cubic yttria [No. 206], defect pair of an interstitial H atom and Zr at the Y position (H(i)–Zr(Y)), charge -1, spin 1/2, on the Y site with 6 O at a mean 2.28 Å, about C1 symmetry, nucleus: O with 4 Y at 2.24 to 2.31 Å, 4.08 Å from the atom with the most spin / HSE / a_iso(¹⁷O): -9.37 MHz / ¹⁷O anisotropic hfi parameter (A∥ − a)/2: -2.16 MHz / electric quadrupole interaction constant eQV_zz/h of O-17: -0.81 MHz / asymmetry parameter of the electric-field-gradient (EFG) tensor: 0.44 / spin density integrated over the atom's Voronoi cell: 0.040 electrons / s-projected spin magnetization within the atom's PAW sphere: 0.001 electrons
low quartz (silicon dioxide), defect pair of an interstitial Cu atom and Mg at the Si position (Cu(i)–Mg(Si)), charge +2, spin 3/2, about C1 symmetry, nucleus: O with 1 Si at 1.68 Å and 1 Mg at 1.93 Å, 3.18 Å from the atom with the most spin / r2SCAN on HSE06 geometries (remark: in a test radical the isotropic part was over 25% off the all-electron value) / a_iso(¹⁷O): -29.1 MHz / ¹⁷O anisotropic hfi parameter (A∥ − a)/2: -39.0 MHz
anatase TiO2 [I41/amd], Mg on Ti's site next to interstitial H, charge 0, spin 1/2, about Cs symmetry, nucleus: O with 2 Ti at 2.06 Å and 1 Mg at 2.18 Å, with the most spin / PBEsol on HSE06 geometries (remark: this charge is never the stable one) / a_iso(¹⁷O): -26.6 MHz / ¹⁷O anisotropic hfi parameter (A∥ − a)/2: -103 MHz / electric quadrupole interaction constant eQV_zz/h of O-17: -11.1 MHz / spin density integrated over the atom's Voronoi cell: 0.711 electrons
ZrSiO4 [I41/amd], N on O's site next to N on O's site, charge -1, spin 1/2, about C1 symmetry, nucleus: O with 1 Si at 1.62 Å and 2 Zr at 2.21 to 2.24 Å, 2.87 Å from the atom with the most spin / HSE (remark: this charge is never the stable one) / a_iso(¹⁷O): -8.08 MHz / ¹⁷O anisotropic hfi parameter (A∥ − a)/2: -2.71 MHz / spin density integrated over the atom's Voronoi cell: 0.015 electrons / s-projected spin magnetization within the atom's PAW sphere: 0.001 electrons / p-orbital spin population in the atom's PAW sphere: 0.012 electrons
monoclinic ZrO2 [P21/c], Si on Zr's site next to Si on Zr's site, charge +1, spin 1/2, about C1 symmetry, nucleus: O with 4 Zr at 2.15 to 2.37 Å, 2.5 Å from the atom with the most spin / r2SCAN on HSE06 geometries (remark: in a test radical the isotropic part was over 25% off the all-electron value) / a_iso(¹⁷O): -16.7 MHz / ¹⁷O anisotropic hfi parameter (A∥ − a)/2: -8.20 MHz
alpha-quartz germania, Y at the Ge position (Y(Ge)), charge +1, spin 1, about C1 symmetry, nucleus: O with 1 Ge at 1.78 Å, with the most spin / HSE (remark: a lower, rearranged state exists; the ground state is unsure) / a_iso(¹⁷O): -21.6 MHz / ¹⁷O anisotropic hfi parameter (A∥ − a)/2: -67.9 MHz / electric quadrupole interaction constant eQV_zz/h of O-17: -14.5 MHz / asymmetry parameter of the electric-field-gradient (EFG) tensor: 0.86 / spin density integrated over the atom's Voronoi cell: 0.967 electrons / s-projected spin magnetization within the atom's PAW sphere: 0.012 electrons
HZO (HfZrO4) [No. 7], defect pair of a missing O atom and Sc at the Hf position (V(O)–Sc(Hf)), polar orthorhombic phase, Hf and Zr in alternate (001) planes, charge 0, spin 1/2, on the O site with 2 Hf and 1 Zr at a mean 2.11 Å, about C1 symmetry, nucleus: O with 1 Hf at 2.03 Å, 1 Zr at 2.13 Å and 1 Sc at 2.14 Å, 3.15 Å from the atom with the most spin / PBEsol on HSE06 geometries / a_iso(¹⁷O): -9.23 MHz / ¹⁷O anisotropic hfi parameter (A∥ − a)/2: -2.40 MHz / electric quadrupole interaction constant eQV_zz/h of O-17: 0.66 MHz / spin density integrated over the atom's Voronoi cell: 0.038 electrons
monoclinic hafnia [No. 14], defect pair of Lu at the Hf position and C at the O position (Lu(Hf)–C(O)), charge +2, spin 1/2, on the O site with 3 Hf at a mean 2.08 Å, about C1 symmetry, nucleus: O with 4 Hf at 2.12 to 2.28 Å, 2.56 Å from the atom with the most spin / DD-PBE0 on HSE06 geometries / a_iso(¹⁷O): -9.27 MHz / ¹⁷O anisotropic hfi parameter (A∥ − a)/2: -2.73 MHz / electric quadrupole interaction constant eQV_zz/h of O-17: -1.11 MHz / spin density integrated over the atom's Voronoi cell: 0.021 electrons
A-lanthana, defect pair of a native O interstitial and Si at the La position (O(i)–Si(La)), charge +2, spin 1/2, about Cs symmetry, nucleus: O with 4 La at 2.34 to 2.41 Å and 1 O at 2.58 Å, 2.58 Å from the atom with the most spin / PBEsol on HSE06 geometries / a_iso(¹⁷O): -4.96 MHz / ¹⁷O anisotropic hfi parameter (A∥ − a)/2: -8.71 MHz / electric quadrupole interaction constant eQV_zz/h of O-17: 0.43 MHz / spin density integrated over the atom's Voronoi cell: 0.056 electrons
α-aluminum oxide [No. 167], defect pair of an interstitial H atom and Zn at the Al position (H(i)–Zn(Al)), charge -1, spin 1/2, about C3 symmetry, nucleus: O with 3 Al at 1.81 to 1.91 Å and 1 Zn at 1.99 Å, 2.11 Å from the atom with the most spin, mean of 3 alike / PBEsol on HSE06 geometries (remark: this charge is never the stable one) / a_iso(¹⁷O): -40.3 MHz / ¹⁷O anisotropic hfi parameter (A∥ − a)/2: -10.7 MHz / electric quadrupole interaction constant eQV_zz/h of O-17: 1.92 MHz / spin density integrated over the atom's Voronoi cell: 0.061 electrons
antiferrodistortive STO, Ag at the Ti position (Ag(Ti)), charge 0, spin 1/2, about C1 symmetry, nucleus: O with 1 Ag at 1.97 Å, 1 Ti at 2.02 Å and 3 Sr at 2.59 to 2.83 Å, 1.97 Å from the atom with the most spin / HSE (remark: this charge is never the stable one; some of the distortion may be the host's own) / a_iso(¹⁷O): -13.8 MHz / ¹⁷O anisotropic hfi parameter (A∥ − a)/2: -7.18 MHz / electric quadrupole interaction constant eQV_zz/h of O-17: -9.68 MHz / asymmetry parameter of the electric-field-gradient (EFG) tensor: 0.01 / spin density integrated over the atom's Voronoi cell: 0.038 electrons / s-projected spin magnetization within the atom's PAW sphere: 0.002 electrons
monoclinic gallium(III) oxide, defect pair of Cl at the O position and Ca at the Ga position (Cl(O)–Ca(Ga)), charge +2, spin 1, on the Ga site with 4 O at a mean 1.84 Å and the O site with 3 Ga at a mean 1.91 Å, about C1 symmetry, nucleus: O with 2 Ga at 1.85 to 1.90 Å and 1 Ca at 2.15 Å, 3.83 Å from the atom with the most spin / DD-PBE0 on HSE06 geometries / a_iso(¹⁷O): -41.9 MHz / ¹⁷O anisotropic hfi parameter (A∥ − a)/2: -35.6 MHz / electric quadrupole interaction constant eQV_zz/h of O-17: 7.95 MHz / spin density integrated over the atom's Voronoi cell: 0.436 electrons